DFT results

1. Al2NP [R3m], neutral Al vacancy (4-fold site), 52-atom cell: r2SCAN+D3(BJ) (remark: doubtful: the result may have an error that comes from the set-up or the analysis) average nearest-neighbor outward relaxation at the defect site 0.238 Å